First-principles data

Task: estimate the MS2 result for MgSc$_2$C (space group R$\bar{3}$m, rhombohedral) (at the lattice parameters of MgSc$_2$O).
Answer: density of states within about 0.2 eV of the Fermi level 0.662 states/eV per atom and mean Fermi velocity 2.425 10⁵ m/s

Q: What does SevenNet-l3i5 (machine-learned potential) give for Zr$_2$TiMnAl$_3$ (space group P6mm, hexagonal) (remark: doubtful: this method may have relaxed the cell to another structure than the given one)?
A: The elastic constant C44 is 44.89 GPa and the highest zone-centre vibration of the computed cell is 503.3 cm⁻¹.

Task: estimate the r2SCAN result for Nb$_5$V$_3$Au$_4$ (space group P1, triclinic) (remark: doubtful: the cell and its end members may not have kept one structure).
Answer: energy of mixing from V2Au and Nb2Au in the C2/m structure 18.32 meV/atom

Task: estimate the r2SCAN result for MgHgO2 (space group R-3m) (at 4 GPa) (remark: without LO-TO splitting).
Answer: highest zone-center phonon 702 cm-1

Task: estimate the PET-MAD-S 1.6+D3(BJ) (machine-learned potential) result for MgCdZn2Se4 (space group P-42m).
Answer: volume 24.6 Å³/atom

Q: What does HSE06 give for RuCo2Ni2 (space group C2/m) (remark: doubtful: the cell isn't fully relaxed)?
A: The volume is 12.4 Å³/atom.

Q: What does r2SCAN+D3(BJ)-ATM give for Ti$_5$HfCN$_5$ (space group P3m1, trigonal)?
A: The volume is 9.9 Å³/atom.

Q: What does r2SCAN give for LaLu$_5$WO$_{12}$ (space group P1, triclinic)?
A: The lowest optical phonon at the zone centre (negative if imaginary) is 73.46 cm⁻¹, the mean electronic relative permittivity is 4.381 and the long-wavelength refractive index (mean over directions) is 2.093.